Formula	Symmetry	System	Method	Remark	Result
TiPtGa	P63/mmc	(11-20) surface, 6.5 Å film	GGA-PBEsol	-	mean density of states in a window of roughly ±0.2 eV centred on E_F 0.982 states/eV per atom
Ca3RhSn3	C2/m, #12	-	HISS	-	mean density of states in a window of roughly ±0.4 eV centred on E_F 0.329 states/eV per atom
CoNi	P-3m1, #164	(10-11) surface, t_film = 4.1 Å	GGA-PBEsol	-	work function Φ 4.72 eV
Fe4Co3Ni9	P-4m2	Pd substituting for Ni (site 3 of 5), 11.1% Pd	r²SCAN	-	unit-cell edge length a 3.571 Å; lattice parameter c 14.02 Å; mean dopant-site bond length (CN = 12) 2.563 Å; per-atom volume change ΔV/V_0 2.839 %
Cs2In2As2O	C2/m, #12	(010) surface, t_film = 6.5 Å	GGA-PBEsol	-	calculated minimum direct band gap 0.867 eV
Ag2CdO4	C2/c	Hg substituting for Cd, 1 in 4	RS-DDH	-	calculated largest energy gap near the Fermi level 1.801 eV; calculated highest occupied to lowest unoccupied eigenvalue gap 1.801 eV
MnBr2	P63mc, #186	Va_Br⁰ (site 2 of 2), 24-atom simulation cell, Br-rich chemical potentials	MACE-MPA-0 (machine-learned potential)	doubtful: it includes the strain energy of another functional's geometry	formation energy 2.62 eV
Cd6ZnTe7	R3m, #160	Va_Te⁰ (site 7 of 7), cell size N_atoms = 42	HSE	-	mean outward displacement of first-shell atoms from the defect site -0.390 Å; largest displacement of a host atom 0.794 Å
stannite Cu2CdSiTe4	-	Ti_Cu, 1 out of 8	GGA-PBEsol	doubtful: the moment doesn't fit the electron count, so bands are partly filled on this k-mesh	total spin moment m_s of the cell 1.518 μ_B; largest atomic spin magnetic moment 1.151 μ_B
FeRh2Pt	P4/mmm, #123	Rh_Pt⁰, 32-atom supercell, referenced to the pure elements	PET-OMat-S (machine-learned potential)	-	formation energy 0.38 eV
Ta2Te3	P21/m, #11	atomically thin sheet, thickness of 2 layers	rVV10	-	cleavage energy E_cl 0.48 J m⁻²
CuAl6	Fmmm, #69	-	PET-OMat-S (machine-learned potential)	-	cell volume per atom 15.5 Å³/atom
SrAu2AgZn2	P-3m1	neutral Au-on-Ag antisite, 36-atom cell	r²SCAN	doubtful	mean density of states in a window of roughly ±0.4 eV centred on E_F 0.386 states/eV per atom
Ti6Al2C	-	(111) film, about 14 Å thick (on the ordered crystal's own axes), with Cd for the outermost Al	GGA-PBEsol	-	mean density of states in a window of roughly ±0.2 eV centred on E_F 1.237 states/eV per atom; spin polarization near E_F -1.57 %; largest atomic spin magnetic moment 0.323 μ_B
PbZnTe2	R3m	sheet, 2 layers	HSE06+D3	-	calculated minimum direct band gap 1.667 eV
SrGe2I6	C2/m	sheet, 2 layers	HSE	-	electron affinity (EA) 3.54 eV
GeRhTe3	-	atomically thin sheet	HSEsol	-	valence band maximum below the vacuum level 5.31 eV
TiV2C2	Immm	N substituting for C, 7.14% N	r²SCAN	-	unit-cell edge length a 2.992 Å; lattice parameter b 4.001 Å; lattice parameter c 9.201 Å; mean dopant-site bond length (CN = 6) 2.039 Å; per-atom volume change ΔV/V_0 -0.349 %
SnGe	P63/mmc, #194	(0001) surface, 14.1-Å-thick slab passivated with hydrogen	HSEsol	-	calculated bandgap 0.38 eV
Ba2As5P	Cm	-	TPSS	doubtful: it includes the strain energy of another functional's geometry	alloy formation enthalpy from the C2/m parent compounds BaP3 and BaAs3 9.021 meV atom⁻¹
Pd20Te7	R-3	Cd substituting for Pd (site 3 of 4), 1 in 20	r2SCAN+rVV10	-	ΔE_sub 0.09 eV
SrRuP2O8	C2/m, #12	-	r²SCAN	-	unit-cell edge length a 7.956 Å; lattice parameter b 5.231 Å; lattice parameter c 7.415 Å
Ir2Cu3	R-3m	-	SOGGA	doubtful: it includes the strain energy of another functional's geometry	formation energy per atom 0.08 eV/atom
Co2Ni2Si3Ge5	Cm, #8	Va_Si⁰ (site 3 of 3), 36-atom supercell, referenced to the pure elements	r2SCAN+rVV10	doubtful: it includes the strain energy of another functional's geometry	formation energy 1.51 eV
tolovkite (IrSbS)	P213	F substituting for S, 1 in 8	DSH	-	calculated highest occupied to lowest unoccupied eigenvalue gap 0.000 eV
Mg2PtAl	P63/mmc	(11-20) surface, 10.9 Å film	optPBE-vdW	-	work function Φ 4.34 eV
double perovskite Ba2LuIrO6	-	Va_O⁰, cell size N_atoms = 30	HSE	-	total spin moment m_s of the cell 6 μ_B; largest atomic spin magnetic moment 1.269 μ_B
La6CN2O3	C2/m, #12	La_i⁰, 36-atom supercell, referenced to the pure elements	WC	doubtful: it includes the strain energy of another functional's geometry	formation energy 5.35 eV
Mg6LaCu2	P4/mmm	neutral Mg vacancy (site 3 of 3), 72-atom cell	SOGGA11	-	mean density of states in a window of roughly ±0.4 eV centred on E_F 0.585 states/eV per atom
Ti2Ru3Sb2	R3m	-	HSE	-	calculated bandgap 1.10 eV
Nb6Mo5Ge	Immm	(001) surface, 20.3 Å film	r²SCAN	-	mean density of states in a window of roughly ±0.2 eV centred on E_F 0.703 states/eV per atom
MgHfPtZn	F-43m, #216	(110) surface, t_film = 6.8 Å	r²SCAN	-	mean density of states in a window of roughly ±0.2 eV centred on E_F 0.625 states/eV per atom